Compound, Space group, Case, Functional, Remark, Result
*CH2C(C)O → *CHC(C)O + *H over Mo(110), -, -, RPBE//rev-vdW-DF2, not checked against measurements, "reaction energy E_rxn, non-interacting separate adsorbates 0.22 eV"
zincblende SiGe, F-43m, "nitrogen incorporated on the silicon sublattice, alloy with ordered site occupancy, spin-only moment 1 μ_B at charge state 0, 0 μ_B at charge state -1, higher-energy metastable configuration at charge state -1", r²SCAN, "the same atoms are lower as another defect; such barriers missed their lab check, and real ones can be far lower", "E_b,n (classical, CC diagram, q = 0 before capture) 0.19 eV; activation barrier for capture of an electron at charge 0, Marcus model 0.17 eV; Marcus hole-capture barrier, q = -1 2.35 eV"